Calculated properties

VPt3 (P63/mmc), (0001) surface, 8.9 Å film | hybrid DFT (HSE06) (remark: doubtful) | work function 5.10 eV